Calculated properties

* single adatom of W at a step of type A (square microfacet) on Ir(111): transition-state theory on RPBE with r2SCAN+rVV10's prefactor (remark: the same calculation in r2SCAN+rVV10 missed its lab check on barriers) hop-over (roll-over) step-descent rate per path at 25 °C 8.8e-07 s⁻¹, hop-over (roll-over) step-descent rate per path at 100 °C 0.0047 s⁻¹, hop-over (roll-over) step-descent rate per path at 250 °C 83 s⁻¹, hop-over (roll-over) step-descent rate per path at 400 °C 19000 s⁻¹